{"formula": "PdGe0.75Si0.25", "sg": "Pnma", "case": "random alloy", "xc": "DFT (r2SCAN)", "mean atomic volume [Å³/atom]": 15.8}
{"formula": "CoB2O4", "sg": "C2/c", "xc": "r2SCAN+U", "mean atomic volume [Å³/atom]": 7.9}
{"formula": "(Bi₀.₇₅Sb₀.₂₅)₂S₃", "sg": "Pnma", "case": "random solid solution", "xc": "r2SCAN+rVV10", "mean atomic volume [Å³/atom]": 25.0}
{"formula": "Bi2Se2S", "sg": "R-3m", "xc": "r2SCAN+rVV10", "mean atomic volume [Å³/atom]": 28.1}
{"formula": "Co₅Ba₅O₁₄", "sg": "C2", "xc": "r2SCAN+U", "mean atomic volume [Å³/atom]": 13.8}
{"formula": "Bi₃TeSe₆", "sg": "P2₁/m", "xc": "r2SCAN+rVV10", "mean atomic volume [Å³/atom]": 30.3}
{"formula": "CuGa0.75Fe0.25S2", "sg": "I-42d", "case": "random alloy", "xc": "DFT (r2SCAN)", "mean atomic volume [Å³/atom]": 18.5}
{"formula": "MoNb₂S₆", "sg": "C2/m", "xc": "r2SCAN+rVV10", "mean atomic volume [Å³/atom]": 19.5}
{"formula": "In0.246Al0.754P", "sg": "F-43m", "case": "random alloy", "xc": "r2SCAN+rVV10", "mean atomic volume [Å³/atom]": 21.6}
{"formula": "InNiSr₃O₆", "sg": "C2/c", "xc": "r2SCAN+U", "mean atomic volume [Å³/atom]": 13.6}
{"formula": "AgAl(Te₀.₁₀₄S₀.₈₉₆)₂", "sg": "I4̄2d", "case": "random solid solution", "xc": "r2SCAN+rVV10", "mean atomic volume [Å³/atom]": 21.8}
{"formula": "MoSi2-type Al₂Os", "xc": "DFT (r2SCAN)", "mean atomic volume [Å³/atom]": 13.8}
{"formula": "Zr₂Si₀.₇₅Co₀.₂₅", "sg": "I4/mcm", "case": "random solid solution", "xc": "DFT (r2SCAN)", "mean atomic volume [Å³/atom]": 19.2}
{"formula": "Ga₀.₉₃₃Mo₀.₀₆₇As", "sg": "F4̄3m", "case": "random solid solution", "xc": "DFT (r2SCAN)", "mean atomic volume [Å³/atom]": 22.9}
{"formula": "Al₀.₉₃₈Mo₀.₀₆₂N", "sg": "P6₃mc", "case": "random solid solution", "xc": "DFT (r2SCAN)", "mean atomic volume [Å³/atom]": 10.6}
{"formula": "Cu₁.₀₈₃Ag₁.₉₁₇PSe₄", "sg": "Pmn2₁", "case": "random solid solution", "xc": "DFT (r2SCAN)", "mean atomic volume [Å³/atom]": 22.9}